First-principles data

HISS predicts that the O-site Cl dopant in a-InGaZnO4 (3 K/ps quench) (site-averaged) (remark: a learned potential made the glass; not checked against measurements) has an O vacancy filling energy relative to ½Cl2 (q = 0 empty, q = +1 filled, E_F at the CBM, negative if exothermic) of -1.64 eV and an O vacancy filling energy relative to ½Cl2 (q = +2 empty, q = +1 filled, E_F at the CBM, negative if exothermic) of -2.37 eV.